Calculated properties

Q: What does DFT (PBEsol) give for Cs2SI2Cl2Br2 in Fmmm?
A: The K0 is 16 GPa.

Q: What does HSEsol give for Mg4BeSe2Te3 in Imm2, #44?
A: The K0 is 47 GPa.

Task: estimate the MEAM (force field) result for TiNi5 in Cmmm, #65.
Answer: K0 164 GPa

Q: What does DFT (PBEsol) give for Al4NP3 in R3m, #160?
A: The K0 is 98 GPa.

Task: estimate the DFT (PBEsol) result for Cd2Hg2ZnSe5 in Imm2, #44.
Answer: K0 54 GPa

Q: What does BEEF-vdW give for Mg2HgZnTe4 in P-4m2?
A: The K0 is 34 GPa.

Q: What does PET-OMat-S (machine-learned potential) give for Rb4SeTe in R-3m, #166?
A: The K0 is 13 GPa.

Task: estimate the DFT (PBEsol) result for Y4P3Se in I4/mmm, #139.
Answer: K0 92 GPa

Q: What does DFT (PBEsol) give for Sn2CuIn in P4/mmm, #123?
A: The K0 is 62 GPa.

Task: estimate the SevenNet-l3i5 (machine-learned potential) result for Co4FeRu3 in Im-3m, #229 (remark: doubtful: the cell is unstable against strain in DFT).
Answer: K0 268 GPa

Task: estimate the DFT (PBEsol) result for ZnSnSeO6 in P312.
Answer: K0 137 GPa

Q: What does HSE06 hybrid DFT give for Zr2Ti2PbSb in I4mm, #107?
A: The K0 is 120 GPa.

Task: estimate the DFT-LDA result for ZnMoN2 in P6_3/mmc, #194.
Answer: K0 296 GPa

Task: estimate the DFT (PBEsol) result for Y2MnCo2 in Immm, #71.
Answer: K0 97 GPa

Q: What does PET-MAD-S 1.6 (machine-learned potential) give for AuCuGa2O4 in P-6m2, #187?
A: The K0 is 166 GPa.

Task: estimate the DFT (PBEsol) result for CaMg6Y in P-6m2, #187.
Answer: K0 36 GPa

Q: What does DFT (PBEsol) give for TiFeCoGa in F-43m, #216?
A: The K0 is 216 GPa.

Q: What does PET-MAD-S 1.6 (machine-learned potential) give for SrCu2GaSn in Imm2, #44?
A: The K0 is 63 GPa.

Task: estimate the PET-OMAD-S (machine-learned potential) result for TaWAs2 in Imm2, #44.
Answer: K0 195 GPa

Q: What does DFT (PBEsol) give for Ta10MoW in P-1, #2?
A: The K0 is 220 GPa.

Task: estimate the MACE-MPA-0 (machine-learned potential) result for Mn2RuAl3 in P4/mmm, #123.
Answer: K0 121 GPa

Task: estimate the PET-OMat-S (machine-learned potential) result for BaZrV2O8 in P-3m1, #164.
Answer: K0 62 GPa

Q: What does r2SCAN meta-GGA give for Sc4YN5 in Immm, #71?
A: The K0 is 200 GPa.

Task: estimate the DFT (PBEsol) result for NbPd2Al in P4/mmm, #123.
Answer: K0 195 GPa

Q: What does DFT (PBEsol) give for Cs2Sr2PAs in P4mm, #99?
A: The K0 is 20 GPa.

Task: estimate the DFT (PBEsol) result for LaSc2Ga3 in P4/mmm, #123.
Answer: K0 75 GPa

Q: What does PET-OMAD-S (machine-learned potential) give for Hf2Ga in I4/mmm, #139?
A: The K0 is 110 GPa.

Q: What does DFT (PBEsol) give for VIr5 in Cmmm?
A: The K0 is 363 GPa.

Q: What does DFT (PBEsol) give for Ag2GaAlSe4 in I-4, #82?
A: The K0 is 61 GPa.

Task: estimate the MACE-MPA-0 (machine-learned potential) result for Ga4AlSb4As in I-4m2, #119.
Answer: K0 51 GPa

Task: estimate the rVV10 result for GeSn2S6 in R-3, #148.
Answer: K0 38 GPa

Q: What does MACE-MPA-0 (machine-learned potential) give for Ba2RuZnO6 in Fm-3m (remark: not the ground state)?
A: The K0 is 118 GPa.